## Cs3K2AgSb2 [R-3m], Cd substituting for Ag, 1 in 4
LDA results
remark: doubtful
total spin magnetic moment of the cell: 0.000 μB
highest spin magnetic moment among all atomic sites: 0.000 μB

## tetragonal LiCa2NTe [No. 123], neutral lithium vacancy (VLi), 30-atom cell
PBEsol results
remark: doubtful
total spin magnetic moment of the cell: 0.111 μB
highest spin magnetic moment among all atomic sites: 0.028 μB

## monoclinic Li2Cu2TeO6 [No. 12], neutral xenon interstitial defect (Xe_i), 33-atom cell
PBEsol results
total spin magnetic moment of the cell: 0.000 μB
highest spin magnetic moment among all atomic sites: 0.541 μB

## tetragonal AgGaSe2 [No. 115], neutral silver-on-selenium antisite (AgSe), 32-atom cell
HSEsol results
remark: doubtful
total spin magnetic moment of the cell: 0.250 μB
highest spin magnetic moment among all atomic sites: 0.033 μB